Simulation summary

Q: What does DFT (r2SCAN) give for monoclinic calcium metatantalate [#12]?
A: The formation enthalpy is -3.2 eV atom⁻¹.

Q: What does BEEF-vdW give for TiIr2Al8 [Immm]?
A: The formation enthalpy is -0.6 eV atom⁻¹.

Q: What does SevenNet-l3i5 (machine-learned potential) give for ScAsO4 [P21/c]?
A: The formation enthalpy is -2.1 eV atom⁻¹.

Task: estimate the DFT-LDA result for ZnSb2 [P43212] (remark: doubtful: it includes the strain energy of another functional's geometry).
Answer: formation enthalpy 0.0 eV atom⁻¹